DFT results

r²SCAN+D3(BJ) gives W₃ReS₄Se₄ (P3m1) (biaxially strained by +2% in the (0001) plane) a calculated bandgap energy of 0.0 eV.